Calculated properties

| crystal | space group | case | method | remark | result |
|---|---|---|---|---|---|
| Ru(0001) surface with a monolayer of hydrogen adsorbed at fcc hollow sites | - | surface Ru atom (bonded to 3 H and 9 Ru, and to N of the adsorbate; 0.1 Å above the adsorbate-free surface's top heavy atom) beside intact adsorbed MeNH2, θ = 0.99 nm⁻² | r2SCAN on r2SCAN+rVV10 geometries | - | ground-state QTAIM charge of Ru 0.29 e; Bader charge on Ru in the core-hole state, including the charge of the hole -0.02 e |
| TaB2 | P6/mmm | Ru migration by the vacancy mechanism, on Ta's site, paired with a vacancy of Ta | DFT-r2SCAN | - | Bader charge of Ru in the lowest-energy configuration 0.00 e; magnetic moment of the ruthenium atom in the minimum-energy configuration 0 μ_B; relaxation volume Ω_rel of the lowest-energy state -2.7 Å³; minimum Ru-B distance in the ground state 2.15 Å |
| clean (110)-oriented RuAl surface | - | surface Ru atom (bonded to 6 Al and 4 Ru, and to 2 C of the adsorbate; 0.2 Å above the adsorbate-free surface's top heavy atom; one of 2 alike) beside intact adsorbed RuCp2, θ = 1.00 nm⁻² | r2SCAN on r2SCAN+rVV10 geometries | partly dissociated, with a bond stretched by over 18%; at best metastable, as a reacted form is lower | ground-state QTAIM charge of Ru -1.20 e; Bader charge on Ru in the core-hole state, including the charge of the hole -1.15 e |